When Tl(NH3)2Br (C2/c) is calculated with DFT-HSE06, the computed minimum direct band gap is 4.49 eV, the computed Eg (with SOC) is 4.30 eV and the computed lowest direct bandgap including spin-orbit interaction is 4.31 eV.
When C14H20ClIrN2S (P-1) is calculated with r²SCAN+rVV10, the unsigned quadrupole coupling constant (QCC) of Cl is 24.5 MHz and the highest-frequency Cl NQR line is 12.3 MHz.